formula & symmetry & system & functional & remark & result \\
\hline
zinc-blende SiGe & - & complex formed by P at the Ge position and a Si vacancy defect, an ordered alloy, charge +1, atom: P with 3 Si at 2.29 to 2.31 Å, part of the defect & DFT (r2SCAN) & - & QTAIM atomic charge of P in the ground state -1.38 e \\
clean NiAl(110) slab & - & P atom (bonded to 2 Ni and 2 Al of the surface) of reacted PCl3 (split into P (on Al and Ni) and 3 × Cl (on Al and Ni)), coverage 1.08 per nm² & r²SCAN on r²SCAN+rVV10 geometries & other products may be lower & Q_Bader of P (ground state) -0.98 e; Bader charge of P with the core hole (hole charge included) -1.06 e; adsorbate Bader electron gain in the core-hole state (overstates charge transfer) 1.09 \\
wurtzite GaN & - & complex formed by P at the N position and a N vacancy defect, charge +1, atom: P with 4 Ga at 2.21 to 2.23 Å, part of the defect & DFT (r2SCAN) & - & QTAIM atomic charge of P in the ground state -1.02 e \\
beta-Si3N4 & P63/m & O on N's site next to P on Si's site, charge 0, on the N site with 3 Si at 1.73 Å, atom: P with 3 N at 1.73 to 1.77 Å, part of the defect & DFT (r2SCAN) & - & QTAIM atomic charge of P in the ground state 1.98 e \\